At the r2SCAN level, Mg4Al3 (P63/m) shows a unscreened plasma energy of free electrons of 6.82 eV, a least unscreened plasma energy over polarisations of 6.75 eV, a lowest plasmon of 13.02 eV, a plasmonic quality −ε1/ε2 at 633 nm of 2.3, a sunlight absorbed by an opaque piece of 11 % and a daylight through a 10 nm film of 15 %.

At the r²SCAN+rVV10 level, C2HCuN4O2 (No. 19) shows an electron density of states mass of 10 m_e, an effective density of conduction states at 300 K of 8.4e+20 per cm³, a distance to the next conduction band of 0.00 eV, a hole mass of 6.9 m_e, a hole density of states mass of 9.9 m_e and an effective density of valence states at 300 K of 7.8e+20 per cm³.